Simulation summary

| Formula | Symmetry | Case | Functional | Remark | Result | expt. |
|---|---|---|---|---|---|---|
| reaction AlH(N(CH3)2)2* → Al(N(CH3)2)2* + H* on Al-terminated Al3Ta(110) | - | - | rev-vdW-DF2 | this method puts whole depositions too far uphill | reaction energy (each species adsorbed separately) 0.78 eV | - |
| CH₃CH₂CH₂CH₂* → CH₃CH₂CH₂CH* + H* on Rh(111) | - | - | RPBE//rev-vdW-DF2 | not checked against measurements | reaction energy (each species adsorbed separately) -0.30 eV | - |
| AlMe3 adsorbed on fluorinated rutile TiO2(110), with 5.2 terminal F and 5.2 bridging F per nm² | - | non-dissociative adsorption, θ = 0.87 nm⁻² | RPBE-D3//r2SCAN+rVV10 | not checked against measurements; the gap nearly closes, so it's sensitive to the cell and method; depends on the slab's thickness; the surface is metastable, as it has a lower form; at best metastable, as a reacted form is lower in r2SCAN+rVV10 | adsorption energy (against half a free Al2Me6 molecule) -0.03 eV | - |
| gas-phase ion-pair process e⁻ + BH(NH₂)₂ → BH(NH₂)⁺ + NH₂⁻ + e⁻ | - | - | ωB97M-V//ωB97X-D3(BJ) | not checked against measurements | thermochemical threshold energy at 0 K 11.69 eV | - |
| Cu2O(100) with 5.6 bridging OH per nm² (a model of copper's native oxide) | - | reaction O-H* + Ru(EtCp)(dmpd) → O-Ru(dmpd)* + EtCpH (Ru(EtCp)(dmpd) = (2,4-dimethylpentadienyl)(ethylcyclopentadienyl)ruthenium), 1.43 nm² cell, gas at 10 Pa | transition-state theory on r2SCAN+rVV10 | this method missed its lab check on sticking probabilities; a higher saddle may lie on the way; an upper limit; crowded by its periodic images; with estimated vibrations | log10 of the net rate per site in s⁻¹, ignoring competing reactions (150 °C) -11.4; log10 of the net rate per site in s⁻¹, ignoring competing reactions (250 °C) -9.2; log10 of the net rate per site in s⁻¹, ignoring competing reactions (350 °C) -7.7; log10 of the net rate per site in s⁻¹, ignoring competing reactions (450 °C) -6.7 | - |
| aqueous conversion of [Cd(H2O)7]²⁺ (capped trigonal prismatic, singlet) to [Cd(H2O)6]²⁺ (octahedral, singlet) | - | equation balanced using liquid H2O | PBE0-D3(BJ)/SMD//B3LYP-D4 with no outer waters | not checked against measurements | standard Gibbs energy change at 25 °C -9.8 kJ/mol | - |
| reaction Al(CH3)2(Cp)* → Al(CH3)(Cp)* + CH3* on Al-terminated γ-TiAl(110) | - | - | r2SCAN+rVV10//rev-vdW-DF2 | this method puts whole depositions too far uphill; the slab's lower magnetic state isn't used | reaction energy (each species adsorbed separately) -0.01 eV | - |
| the gas-phase dissociative ionization e⁻ + AlH(iPr) → AlH⁺ + iPr + 2 e⁻ | - | - | B2GP-PLYP-D3(BJ)//ωB97X-D3(BJ) | not checked against measurements | thermochemical threshold energy at 0 K 9.63 eV | - |
| gaseous SnH2(NH2)2⁻ | - | doublet, anion of: diamidodihydridotin | ωB97X-D3(BJ) | the ion is at best metastable | zero-point energy 1.656 eV | - |
| wurtzite GaN | P63mc | Mn on Ga's site, in its lowest form at each charge | r²SCAN | not checked against measurements | transition level above valence band (0/-1) 1.44 eV; pressure coefficient of the transition level's height above the valence band (0/-1) 17 meV/GPa; pressure coefficient of the transition level's depth below the conduction band (0/-1) 19 meV/GPa | GaN (P63mc): defect level above the valence band 1.8 eV (for Mn, acceptor ionization energy) |
| monoclinic ZrO2 | P21/c | interstitial O, charge +1, spin 1/2, about C1 symmetry, nucleus: O with 1 O at 1.36 Å and 3 Zr at 2.19 to 2.79 Å, part of the defect and with the most spin | HSE06 | this charge is never the stable one | isotropic ¹⁷O hyperfine coupling a -45.0 MHz; axial ¹⁷O hyperfine coupling b (A∥ = a + 2b) -103 MHz; net spin on the atom (in its Voronoi cell) 0.559 electrons; net s spin on the atom (in its PAW sphere) 0.009 electrons; net p spin on the atom (in its PAW sphere) 0.507 electrons | - |
| SiF₂/Mo(110) adsorption system | - | - | detailed balance with unit sticking on RPBE//rev-vdW-DF2 | the same calculation in rev-vdW-DF2 missed its lab check on binding energies | log10 of the desorption rate constant in s⁻¹ (200 °C) -3.1; log10 of the desorption rate constant in s⁻¹ (300 °C) 0.3; log10 of the desorption rate constant in s⁻¹ (400 °C) 2.6 | - |
| second intermediate in the aqueous oxidation of the Si-Sn bond of SiF3-SnH3 (a cluster model of SiGeSn) by HO2⁻ | - | 3 further explicit waters, etchant at 1 mol/L, multistep oxidation; at this point: with the bond broken and a new group on the center | ωB97M-V/SMD//B3LYP-D4 | - | intrinsic atomic orbital charge on the central Si 2.11 e; intrinsic atomic orbital charge on the leaving Sn -0.08 e; Si-O Wiberg bond order (new bond) 0.89 | - |
| columbium | Im3̄m, cubic | suspended 1.32 nm diameter [100]-oriented nanowire, 25 atoms per unit cell, T = 300 K, transport along the wire axis | r²SCAN | not checked against measurements; magnetic here, unlike the bulk, perhaps spuriously; functionals differ widely on its moments; the k-mesh may miscount a channel | ballistic conductance (Fermi level shifted by -0.2 eV) 25.3 G₀; ballistic conductance (Fermi level shifted by -0.1 eV) 26.0 G₀; ballistic conductance (Fermi level shifted by +0.1 eV) 23.6 G₀; ballistic conductance (Fermi level shifted by +0.2 eV) 20.2 G₀ | - |
| free-standing α-Al₂O₃(112̄0) slab (corundum, R3̄c) with 6 cation layers | - | H₂O adsorbed on both surfaces at 4 per 36 Å² each, indexed to lattice parameters 4.8, 4.8 and 13.0 Å | r2SCAN+rVV10 | not checked against measurements; some molecules are loosely bound and turn easily; sensitive to the arrangement of H | spacing between cation layers 1 and 2 (counted from the face with the higher vacuum level) 2.380 Å; spacing between cation layers 2 and 3 (counted from the face with the higher vacuum level) 2.375 Å; spacing between cation layers 3 and 4 (counted from the face with the higher vacuum level) 2.376 Å; spacing between cation layers 4 and 5 (counted from the face with the higher vacuum level) 2.375 Å; spacing between cation layers 5 and 6 (counted from the face with the higher vacuum level) 2.381 Å | - |
| cyclo[C(CHC)CH(O)CHCCHCH](ads) + O(ads) → cyclo[C(CHC)CH(O)CHCCCH](ads) + OH(ads) on Ru(101̄1) | - | - | RPBE//rev-vdW-DF2 | - | activation barrier from the separately adsorbed reactants 2.05 eV | - |
| reaction Ta(Cp)* + H* → Ta* + CpH* on Si-terminated TaSi2(10-12) | - | - | optB88-vdW//rev-vdW-DF2 | the same calculation in rev-vdW-DF2 missed its lab check; the saddle is only one stage's, and another may be higher; DFT didn't follow the whole path | activation barrier from the separately adsorbed reactants 3.92 eV | - |
| Cu–Bi pair (neutral atoms, isolated) | - | lowest state found, referenced to the free atoms | scalar-relativistic ωB97M-V | not checked against measurements; lacks spin-orbit coupling, which matters here | interaction energy (1.8 Å apart) 3.600 eV; interaction energy (2 Å apart) 0.032 eV; interaction energy (2.2 Å apart) -1.378 eV | - |
| Ir₂Al₉ intermetallic | P2₁/c, monoclinic | - | rev-vdW-DF2 | - | formation energy -0.52 eV per atom | - |
| gas-phase ion-pair dissociation e⁻ + CHClBrI → CClBrI⁺ + H⁻ + e⁻ | - | - | ωB97M-V//ωB97X-D3(BJ) | not checked against measurements | thermochemical threshold energy at 0 K 10.90 eV | - |
| a single Ag adatom on bare θ-TaN(0001), ending in Ta | - | - | RPBE | the same calculation in r2SCAN+rVV10 missed its lab check on metal adatoms | adsorption energy from the free atom (negative if bound) -2.589 eV | - |
| Cu | Fm-3m | Cu vacancy | r²SCAN | this method missed its lab check on diffusion in compounds, but not in pure metals | formation energy 1.15 eV | - |
| amorphous In-Ga-Zn-O (In:Ga:Zn = 3:1:1) | - | O atom (bonded to 3 In and 1 Zn; 2.86 Å from the defect) at an O vacancy holding two H (charge +2; as one H on metal and a hydroxyl; the missing O was bonded to 3 In and 1 Ga; nearest metals Ga at 1.7 Å, In at 2.3 Å, In at 2.6 Å, In at 2.9 Å and In at 3.3 Å) | HSE06 on r2SCAN geometries | such values missed their lab check; a learned potential made the glass; the sign means little, as η is near 1 | quadrupole coupling C_Q of ¹⁷O 3.67 MHz | - |
| monoclinic hafnium(IV) oxide | - | diffusion of interstitial nitrogen, path: the lowest for long-range travel within one plane, charge +3 | HSE06 | not checked against measurements | migration barrier 1.50 eV; migration volume (positive if pressure raises the barrier) 4.7 Å³; slope of the migration barrier with tensile biaxial strain in the (001) plane -59 meV/%; slope of the migration barrier with tensile strain under uniaxial stress along [100] -7 meV/% | - |
| H₂SO₄-promoted Si–N hydrolysis of the silicon nitride model cluster Si(NH₂)₃-NHSiH₃ in water | - | 3 extra explicit H2O, [preassociated etchant] = 1 M, associative mechanism | PBE0-D3(BJ)/SMD//B3LYP-D4 | this method missed its lab check | Gibbs energy of the reactant complex relative to the separated reactants (25 °C) -44.8 kJ/mol; Gibbs energy of the first transition state relative to the separated reactants (Si-O forms, 25 °C) -30.9 kJ/mol; Gibbs energy of the first intermediate relative to the separated reactants (adduct, 25 °C) -62.0 kJ/mol; Gibbs energy of the second intermediate relative to the separated reactants (adduct, 25 °C) -93.6 kJ/mol; Gibbs energy of the third transition state relative to the separated reactants (H transfer, 25 °C) -89.5 kJ/mol; Gibbs energy of the third intermediate relative to the separated reactants (adduct, 25 °C) -108.2 kJ/mol | - |
| beta-Ga2O3 | C2/m | Te on O's site, on the O site with 3 Ga neighbours at a mean 1.91 Å, net spin 0 μB at charge +6 and 1 μB at charge +5, in a metastable form at charge +6 | HISS + one-dimensional multiphonon theory with HSE06 coupling | it has rearranged away from the named sites; the same atoms are lower as another defect; one charge is never the lowest (negative U); an unsure charge correction; from an extrapolated curve; other routes probably dominate; such values missed their lab check badly, and real capture can be far faster | direct multiphonon capture cross-section at 300 K (electron capture at charge +6) 4.1e-17 cm² | - |
| (2×1) Si(100) with F on every dimer atom, one each | - | etch step F2(g) → F (on a further Si and a further Si) + F (on the site's own Si), with the surface's Si-Si parted (the first reaction of F2 near the Si-Ge back bond of (*Ge)2SiF2; once the site has reacted with 1 F2; Ge in place of three of the site's Si neighbours), surface unit cell of 1.18 nm² | RPBE//r2SCAN+rVV10 | not checked against measurements | adsorption energy before reaction (negative if bound) 0.16 eV; reaction energy (from the separated reactants to the product) -5.19 eV | - |
| the gas-phase dissociation SiH2(iPr) → SiH2 + iPr | - | - | r2SCAN-D4//ωB97X-D3(BJ) | not checked against measurements | bond dissociation energy at 0 K 2.53 eV | - |
| amorphous In-Ga-Zn oxide (In:Ga:Zn = 2:1:1) | - | In atom (bonded to 6 O; 3.70 Å from the defect) at an O vacancy holding two H (charge +2; as one H on metal and a hydroxyl; the missing O was bonded to 1 In, 1 Ga and 2 Zn; nearest metals In at 1.8 Å, Zn at 2.0 Å, Zn at 2.2 Å, Ga at 2.4 Å and Zn at 3.6 Å) | r²SCAN | not checked against measurements; a learned potential made the glass; without the cell's charged background, about 0.2 eV higher per unit of positive charge; with the core hole its sign may differ | initial-state In 1s binding-energy shift (relative to its element's mean in the defect-free film) 0.16 eV; initial-state In 1s binding-energy shift (relative to the same atom without the defect) -0.05 eV | - |
| dissociative attachment of a free electron to ZrBr₂ (gas phase, products ZrBr⁻ and Br) | - | - | B2GP-PLYP-D3(BJ)//ωB97X-D3(BJ) | not checked against measurements; spin-contaminated | thermochemical threshold energy at 0 K 3.68 eV | - |
| gas-phase ion-pair dissociation e⁻ + ReO₃(OH) → ReO₂(OH)⁺ + O⁻ + e⁻ | - | - | PBE0-D3(BJ)//ωB97X-D3(BJ) | not checked against measurements | thermochemical threshold energy at 0 K 13.91 eV | - |
| a-InGaZnO₄ (6.9 OH/nm²) | - | C atom (bonded to 3 H and C; one of 4 alike) of intact adsorbed Si(OEt)4, adsorbed at a surface density of 0.86 × 10¹⁴ per cm² | r2SCAN ΔSCF on r2SCAN+rVV10 geometries | not checked against measurements; one small patch, and a learned potential made the glass; the surface is metastable, as it has a lower form; partly dissociated, with a bond stretched by over 18%; a bond of the surface opens | core-level C 1s binding-energy shift (relative to C bonded to 3 H and C in gaseous Si(OEt)4) -0.99 eV; initial-state part of the C 1s shift (relative to C bonded to 3 H and C in gaseous Si(OEt)4) -0.02 eV; final-state (screening) part of the C 1s shift (relative to C bonded to 3 H and C in gaseous Si(OEt)4) -0.97 eV | - |